Calculations on the hcp Ru (11$\bar{2}$1)[1$\bar{1}$00] symmetrical tilt grain boundary containing Ta (1.19 at/nm² of solute) with PBEsol (remark: the same calculation in r2SCAN missed its lab check) yield a segregation energy at the most stable site, relative to the most stable site in bulk Ru (negative = bound) of -0.34 eV.